Calculated properties

Formula & Symmetry & System & Functional & Remark & Result \\
\hline
extra Au atom in fluorosilicate glass (SiOF) with 7% F & - & for q = 0, averaged over cells with only the lowest-energy site of each counted & DD-PBE0 on r2SCAN geometries & not checked against measurements; the glass is a bond-switching model & solution energy relative to an isolated Au atom 0.13 eV \\
OsAl & Pm-3m & Pt on Os's site & PBEsol on r2SCAN geometries & not checked against measurements & dissolution energy of Pt with elemental bulk Pt and Os as reference states -1.66 eV \\
Ti5Si3 & P6_3/mcm & F_i center, most favorable site, F 6-fold coordinated to Ti, μ_F referenced to HF consumed and H2 formed & r²SCAN & not checked against measurements & solution energy E_sol excluding zero-point energy -1.43 eV; E_sol (with ZPE) -1.50 eV \\
ZrSi2 & Cmcm & Y_Zr center, chemical-potential range limited by precipitation of the pure elements or by vacancies forming spontaneously, without other compounds as competing phases & PBEsol on r2SCAN geometries & not checked against measurements & Y impurity formation energy in the Zr-rich limit, referenced to bulk Y 0.51 eV; Y impurity formation energy in the Si-rich limit, referenced to bulk Y -1.77 eV \\
TiAlN2 & I4_1/amd & Fe_i center, atomically ordered alloy & RPBE on r2SCAN geometries & not checked against measurements & solution energy of Fe relative to bulk Fe 6.43 eV \\
V2N & P-31m & K on V's site & RPBE on r2SCAN geometries & not checked against measurements & dissolution energy of K with elemental bulk K and V as reference states 7.15 eV \\
RhSi & Pnma & C trapped at a vacancy of Rh, C with 4 Si and 1 Rh neighbours, host Si off its lattice sites, vacancy formation included, C from CH4 releasing H2, μ_Rh from elemental Rh & r²SCAN & not checked against measurements & solution energy E_sol excluding zero-point energy 5.78 eV; E_sol (with ZPE) 5.23 eV \\
V2AlC & P6_3/mmc & Cl_i center, ground-state configuration, Cl adjacent to 3 Al and 2 V, Cl2 gas as the Cl reservoir & r²SCAN & not checked against measurements & solution energy E_sol excluding zero-point energy 3.23 eV; E_sol (with ZPE) 3.27 eV \\
Nb2N & P-31m & Mg_Nb center & RPBE on r2SCAN geometries & not checked against measurements & dissolution energy of Mg with elemental bulk Mg and Nb as reference states 1.14 eV \\
TiSi2 & Cmcm & Zn_Ti center, chemical-potential range limited by precipitation of the pure elements or by vacancies forming spontaneously, without other compounds as competing phases & optB86b-vdW on r2SCAN geometries & not checked against measurements & Zn impurity formation energy in the Ti-rich limit, referenced to bulk Zn 4.08 eV; Zn impurity formation energy in the Si-rich limit, referenced to bulk Zn 2.38 eV \\
NiSi2 & Fm-3m & Pd on Ni's site, rich limits set by the pure elements or spontaneous vacancies, ignoring other compounds & r²SCAN & not checked against measurements & Pd impurity formation energy in the Ni-rich limit, referenced to bulk Pd 0.15 eV; Pd impurity formation energy in the Si-rich limit, referenced to bulk Pd -0.19 eV \\
IrSi & Pnma & Ni on Ir's site, rich limits set by the pure elements or spontaneous vacancies, ignoring other compounds & PBEsol on r2SCAN geometries & not checked against measurements & Ni impurity formation energy in the Ir-rich limit, referenced to bulk Ni 0.03 eV; Ni impurity formation energy in the Si-rich limit, referenced to bulk Ni -1.42 eV \\